A 2D sheet of TiSnS2Te2 was studied in r²SCAN+D3(BJ)-ATM (remark: doubtful), where its electron work function equals 5.54 eV.

Within MACE-MPA-0+D3(BJ) (machine-learned potential), a trigonal YScInN3(11-20) slab in P3m1 (film 10.0 angstroms in thickness) is found to have an E_surf of 2.21 J/m2.

Within MACE-MPA-0 (machine-learned potential), a neutral V(S) center (next to 3 W) in hexagonal TaWS4 in P-6m2 (24-site supercell, all Δμ = 0 relative to the elemental phases) (remark: doubtful: it includes the strain energy of another functional's geometry) is found to have an energy of formation of 2.95 eV.

A (001)-oriented surface of natroxalate (NaCO2) (film 20.8 angstroms in thickness) was studied in LDA, where its electron work function equals 4.68 eV.

Within rev-vdW-DF2, a 2D sheet of rhombohedral Hf3SSe5 in R3 (2 ML) is found to have a harmonic average of the effective mass of holes over crystal directions of 0.192 m_0.

a beta-tin-type indium antimonide(100) slab (film 17.4 angstroms in thickness) was studied in PBEsol, where its E_surf equals 0.46 J/m2.

The (110) surface of Ta in Im-3m (7.0 Å film) was studied in LDA (VWN) (remark: doubtful: it includes the strain energy of another functional's geometry), where its E_surf equals 2.69 J/m2. Experimentally, Ta (bcc, Im-3m) has a mean surface energy of 2.8 J/m².

triclinic RhSb2Se8 in P-1 was studied in revPBE, where its density of electronic states g(E) within roughly 0.4 eV on either side of the Fermi level equals 0.342 states/eV per atom.